{"formula": "clean Al(111) + 7.3 F/nm²", "case": "recoil ejection of AlF from the surface, 9.413 eV center-of-mass recoil of AlF along the outward normal, with its Al atom 1.58 Å below the highest atom and 3 Al-F bonds to the substrate, cell area 0.83 nm², T = 0 K, one trajectory", "xc": "r²SCAN molecular dynamics", "magnetic moment within the AlF's atomic spheres (at 8.52 fs) [μB]": 0.00, "magnetic moment within the AlF's atomic spheres (at 19.58 fs) [μB]": 0.18, "magnetic moment within the AlF's atomic spheres (at 32.18 fs) [μB]": 0.33, "magnetic moment within the AlF's atomic spheres (at 53.89 fs) [μB]": 0.10, "magnetic moment within the AlF's atomic spheres (at 78.13 fs) [μB]": 0.16, "magnetic moment within the AlF's atomic spheres (at 104.22 fs) [μB]": 0.00}